First-principles data

## Ge(110):H (1 H per top Ge), etch step (*Ge)(*GeH)GeF2 + HF(g) + H2O(g) → (*GeH)GeF3 + *GeH + H2O(g) (HF breaking the Ge-Ge back bond, with H2O as the proton's relay; once the site has reacted with 1 HF), A_cell = 1.36 nm²
r2SCAN+rVV10 results
remark: not checked against measurements; other bonds change too
energy of the separated products relative to the separated reactants: 0.72 eV
reaction energy from separated reactants to adsorbed products: 0.37 eV

## amorphous ZnSnO3, reaction Zn-O + H2 → Zn-H + H-O of one molecule with one Zn-O bond, at one 2.07 Å bond picked for a low transition state, with the attacked Zn bonded to 4 O, and the leaving O to 3 Zn and 1 Sn at angles of 97°, 111° and 125° to the bond
PBE0-D3(BJ) on r2SCAN+rVV10 geometries results
remark: the same calculation in r2SCAN+rVV10 missed its lab check on reaction energies; a learned potential made the glass; the search is unsure in glasses with a metal; reducing the cations instead may be far more favourable; includes a lasting rearrangement of the glass
energy of the product minus that of the free molecule plus the empty glass: 0.58 eV

## reaction ScCp2* → Sc(cyclo[CCHCHCHCH])(Cp)* + H* on Sc/Si-terminated ScSi(010) (axes c < a < b)
r2SCAN+rVV10//rev-vdW-DF2 results
remark: this method puts whole depositions too far uphill
reaction energy at infinite separation of the adsorbed species: -0.34 eV

## reaction Hf(cyclo[CCHCHCHCH])(Cp)* → Hf(Cp)* + cyclo[CCHCHCHCH]* on Hf/N-terminated HfN(100)
RPBE//rev-vdW-DF2 results
remark: this method puts whole depositions too far uphill
reaction energy at infinite separation of the adsorbed species: 0.82 eV

## the reaction Al(CH3)3* → Al(CH3)2* + CH3* on Al/Ni-terminated NiAl(110) precovered with 7.5 CH3 per nm², 0.94 nm² cell
RPBE//rev-vdW-DF2 results
remark: this method puts whole depositions too far uphill; the layer rearranges into a higher form than its reference, and a lower one may exist; an adsorbed state may be short-lived; the layer rearranges into a lower form than its reference; the layer has a lower arrangement that the search missed
reaction energy at infinite separation of the adsorbed species: 1.22 eV

## amorphous-phase Hf2Si2O5N2, reaction Hf-O + NH3 → Hf-NH2 + H-O of one molecule with one Hf-O bond, site: one bond selected for low TS energy, length: 2.24 Å, attacked Hf neighbours: 6 O, leaving O neighbours: 1 Si + 2 Hf, angles to the bond at O: 98°, 142°
rev-vdW-DF2 on r2SCAN+rVV10 geometries results
remark: the same calculation in r2SCAN+rVV10 missed its lab check on reaction energies; a learned potential made the glass; other bonds change too; the search is unsure in glasses with a metal; includes a lasting rearrangement of the glass
energy of the product minus that of the free molecule plus the empty glass: -0.35 eV

## reaction Mo((CH3)3CN)2(N(CH3)2)* → Mo((CH3)3CN)(N(CH3)2)* + (CH3)3CN* on Mo/Si-terminated tetragonal MoSi2(110)
rev-vdW-DF2 results
remark: this method puts whole depositions too far uphill
reaction energy at infinite separation of the adsorbed species: -0.82 eV

## hydroxylated monoclinic-phase ZrO2 (-111), bridging OH site density 4.5 per nm², reaction (O)2Zr(NEtMe)2* + H2O → (O)2Zr(NEtMe)(OH)* + HNEtMe (co-reactant's ligand exchange; following O-H* + Zr(NEtMe)4 → O-Zr(NEtMe)3* + HNEtMe and then O-H* + O-Zr(NEtMe)3* → (O)2Zr(NEtMe)2* + HNEtMe; the grafted Zr is bonded to four O of the surface), in-plane supercell area 1.33 nm²
rev-vdW-DF2//r2SCAN+rVV10 results
remark: not checked against measurements; the reference surface relaxed to a lower form
energy of reaction from isolated reactants to isolated products, at the best site identified: -0.60 eV

## MgF2 surface with (110) orientation, ligand transfer F* + BCl3 → Cl* + BFCl2, which hands Cl to a top Mg atom (originally bonded to 5 F; already with 1 Cl in place of as many F), 1.58 nm² slab cell
ωB97M-V//r2SCAN+rVV10 results
remark: not checked against measurements; the product has a lower form
net reaction energy including product desorption, relative to the separated reactants: 0.39 eV
energy change on desorption of the gaseous product: 0.78 eV

## breakup of surface-bound CH3OH into adsorbed CH3 and OH fragments on the (0001) face of ruthenium already carrying 2.9 PF3 per square nanometer, slab cell with a surface area of 1.02 nm²
rev-vdW-DF2 results
remark: not checked against measurements
reaction energy at infinite separation of the adsorbed species: -0.80 eV

## clean Si(001)-2×1, strained by +3.0% in its plane, reaction Bi (second layer) + Si (top layer) → Bi (top layer) + Si (second layer) (direct exchange between the top two layers; the two bonded atoms swap places directly, with no adatom or vacancy to help), 2.51 nm² cell
RPBE//r2SCAN+rVV10 results
remark: not checked against measurements; a bare dimer is flat rather than buckled in some state; on this stretched face a flat dimer may be lower
reaction energy for forming the product at the most favourable site found: -1.30 eV

## reaction HCOOH* → HCO* + OH* on Rh(111) precovered with 2.5 Me-amd per nm², 1.57 nm² cell, Me-amd: N,N'-dimethylacetamidinate
r2SCAN+rVV10//rev-vdW-DF2 results
remark: not checked against measurements; the slab's lower magnetic state isn't used
reaction energy at infinite separation of the adsorbed species: -0.31 eV